Simulation summary

orthorhombic TaSiCSn (Pmm2, orthorhombic), -0.8% biaxial strain in the (001) plane
functional: PBE
electronic density of states near the Fermi level (within about 0.2 eV): 0.510 states/eV per atom
avg. Fermi velocity vF: 4.014 10⁵ m/s
mean in-plane stress σ∥ (positive = tensile): -1.823 GPa

LiGa2 (P6/mmm)
functional: MS2
calculated band gap: 0.00 eV